Calculated properties

With DD-PBE0 on HSE06 geometries, we obtain for Y on Zr's site in monoclinic ZrO2 in P21/c (charge 0, spin 1/2, about C1 symmetry, nucleus: Zr with 7 O at 2.05 to 2.25 Å, 2.17 Å from the atom with the most spin) (remark: a lower, rearranged state exists; the isotropic part is numerically unsure by about 3 MHz; the isotropic part lacks core polarization) an isotropic ⁹¹Zr hyperfine coupling a of 10.8 MHz.